Computed values

1. Mg2PN3 (Cmc21): r2SCAN+rVV10 heat of formation -1.18 eV atom⁻¹
2. Cd<sub>4</sub>PoTe<sub>3</sub> (I-42m): r2SCAN+rVV10 heat of formation -0.46 eV atom⁻¹
3. BiSc4IrSb4I30 (P1): r2SCAN+D3 heat of formation -0.78 eV atom⁻¹
4. NaSr<sub>2</sub>AsO<sub>4</sub> (Pmn2<sub>1</sub>): DFT-HSE06 heat of formation -2.23 eV atom⁻¹
5. Pd<sub>3</sub>Pt<sub>3</sub>SnSi<sub>2</sub> (P-6): DFT-r2SCAN heat of formation -0.66 eV atom⁻¹
6. Hf2RuOs (Fm-3m): DFT-r2SCAN heat of formation -0.82 eV atom⁻¹
7. K<sub>2</sub>Ra<sub>2</sub>BaO<sub>4</sub> (C2/m): DFT-r2SCAN heat of formation -2.11 eV atom⁻¹
8. In3TaS4 (I-43m): DFT-r2SCAN heat of formation -0.67 eV atom⁻¹
9. Ca<sub>3</sub>Cd<sub>2</sub>Ga<sub>9</sub> (Immm): DFT-r2SCAN heat of formation -0.39 eV atom⁻¹
10. ZnGaAlTiN<sub>4</sub> (Pc): DFT-r2SCAN heat of formation -1.08 eV atom⁻¹
11. Ti<sub>29</sub>N<sub>32</sub> (Pmm2): DFT-r2SCAN heat of formation -1.81 eV atom⁻¹
12. Hf<sub>2</sub>N<sub>2</sub>Te (P4<sub>2</sub>/mmc): HSEsol heat of formation -1.60 eV atom⁻¹
13. Zr<sub>2</sub>InB<sub>3</sub> (P-3m1): DFT-r2SCAN heat of formation -0.83 eV atom⁻¹
14. Sc6Ti21C26 (Fm-3m): DFT-PBEsol heat of formation -0.78 eV atom⁻¹
15. CaSc<sub>2</sub>HfTe<sub>6</sub> (C2/m): r2SCAN+rVV10 heat of formation -1.36 eV atom⁻¹
16. Na3Ga3Te2O12 (Ia-3d): DFT-PBEsol heat of formation -1.63 eV atom⁻¹
17. RhIrGa<sub>2</sub> (P4/mmm): DFT-r2SCAN heat of formation -0.57 eV atom⁻¹
18. Gd<sub>2</sub>UO<sub>6</sub> (P-3m1): DFT-HSE06 heat of formation -3.54 eV atom⁻¹
19. IrSbS (Pmn2<sub>1</sub>): r2SCAN+rVV10 heat of formation -0.56 eV atom⁻¹
20. SrCe<sub>2</sub>O<sub>4</sub> (R-3m): DFT-r2SCAN heat of formation -3.43 eV atom⁻¹
21. LuZrBe<sub>2</sub>Si<sub>2</sub> (P-3m1): DFT-r2SCAN heat of formation -0.72 eV atom⁻¹
22. SnTe3O8 (Ia-3): DFT-HSE06 heat of formation -1.14 eV atom⁻¹ [expt.: formation enthalpy = -1642 kJ/mol (cubic, 298 K, transpiration and drop calorimetry)]
23. Sr3Cd2P2Se2 (R-3m): DFT-r2SCAN heat of formation -1.47 eV atom⁻¹
24. RhRu<sub>3</sub>Te<sub>8</sub> (R-3): DFT-r2SCAN heat of formation -0.40 eV atom⁻¹